Task: estimate the DFT-LDA result for an ultrathin sheet of ZnSnSe2 (remark: doubtful).
Answer: E_vac − E_CBM 4.02 eV

Q: What does HSE06@PBE give for an ultrathin sheet of In2SeS (uniaxially strained by +2.4% along a shortest lattice vector) (remark: doubtful)?
A: The E_vac − E_CBM is 4.48 eV.

Task: estimate the r²SCAN result for an ultrathin sheet of Mo2SSe3 (uniaxially strained by +3.2% along a shortest lattice vector, transverse dimensions unchanged) (remark: doubtful).
Answer: E_vac − E_CBM 4.00 eV

Task: estimate the GGA-PBE result for an ultrathin sheet of Ga2TeSe (uniaxially strained by +2% along a shortest lattice vector) (remark: doubtful).
Answer: E_vac − E_CBM 4.47 eV

Task: estimate the revPBE result for a sheet of V2O5 (+1.5% biaxial strain in its plane).
Answer: E_vac − E_CBM 6.87 eV

Task: estimate the HSE06@PBE result for an ultrathin sheet of GaSe (strained +2% along both in-plane axes).
Answer: E_vac − E_CBM 3.69 eV

Q: What does r²SCAN give for an ultrathin sheet of HfS2 (strained +3% along both in-plane axes)?
A: The E_vac − E_CBM is 4.92 eV.

Task: estimate the r2SCAN+rVV10 result for an ultrathin sheet of SnMg2Br6 (strained +0.8% along both in-plane axes).
Answer: E_vac − E_CBM 3.23 eV

Q: What does DFT-LDA give for an ultrathin sheet of PbO (remark: doubtful: the cell isn't fully relaxed)?
A: The E_vac − E_CBM is 2.34 eV.

Q: What does HSE06@PBE give for a sheet of SnSe2 (+2.4% uniaxial strain in its plane, at right angles to a shortest lattice vector)?
A: The E_vac − E_CBM is 5.22 eV.

Q: What does GGA-PBE give for an ultrathin sheet of GaTlTe2 (in-plane uniaxial ε = +1.5%, ⊥ shortest lattice translation, other dimensions kept constant) (remark: doubtful)?
A: The E_vac − E_CBM is 4.09 eV.

Task: estimate the GGA-PBEsol result for an ultrathin sheet of PtTe2 (uniaxially strained by +2.25% along a shortest lattice vector).
Answer: E_vac − E_CBM 4.09 eV

Task: estimate the HSE06@PBE result for an ultrathin sheet of WTe2 (uniaxially strained in-plane by -1.6%, normal to a shortest lattice vector) (remark: doubtful: the step to a band edge, which was taken from another method's bands, may not hold here).
Answer: E_vac − E_CBM 3.12 eV

Task: estimate the r²SCAN result for a sheet of SbAsSe2Te (remark: doubtful).
Answer: E_vac − E_CBM 4.78 eV

Q: What does GGA-PBEsol give for an ultrathin sheet of SnGeS2Se2 (uniaxially strained by +1% along a shortest lattice vector)?
A: The E_vac − E_CBM is 5.63 eV.

Q: What does GGA-PBEsol give for an ultrathin sheet of Sb2SeTe2 (uniaxially strained by +1.5% along a shortest lattice vector) (remark: doubtful)?
A: The E_vac − E_CBM is 4.25 eV.

Task: estimate the HSE06@PBE result for an ultrathin sheet of GeSe (strained +3% along both in-plane axes).
Answer: E_vac − E_CBM 3.38 eV

Q: What does MS2 give for an ultrathin sheet of Ge2S3Se (remark: doubtful)?
A: The E_vac − E_CBM is 5.50 eV.

Task: estimate the WC result for an ultrathin sheet of BiSb5Se9.
Answer: E_vac − E_CBM 4.97 eV

Q: What does GGA-PBEsol give for a sheet of PtSe2 (+1.5% biaxial strain in its plane)?
A: The E_vac − E_CBM is 4.43 eV.

Q: What does GGA-PBE give for an ultrathin sheet of Sb2Te3 (strained +3% along both in-plane axes)?
A: The E_vac − E_CBM is 4.77 eV.

Q: What does GGA-PBEsol give for an ultrathin sheet of TiZrSeS3O2 (remark: doubtful)?
A: The E_vac − E_CBM is 4.59 eV.

Task: estimate the GGA-PBE result for an ultrathin sheet of MoS2 (uniaxially strained in-plane by -0.8%, normal to a shortest lattice vector).
Answer: E_vac − E_CBM 4.25 eV

Task: estimate the GGA-PBEsol result for an ultrathin sheet of WSSe (remark: doubtful).
Answer: E_vac − E_CBM 3.97 eV